First-principles data

MgCu2SiS2Se2 (Fmm2) / LDA / mh* (harmonic average over directions) 0.423 m₀
InGaAlN3 (P3m1) / BLYP (remark: doubtful) / mh* (harmonic average over directions) 0.428 m₀
Ga5In3N8 (P3m1) / r²SCAN / mh* (harmonic average over directions) 0.442 m₀
MoWO6 (Pma2) / MVS (remark: doubtful) / mh* (harmonic average over directions) 1.507 m₀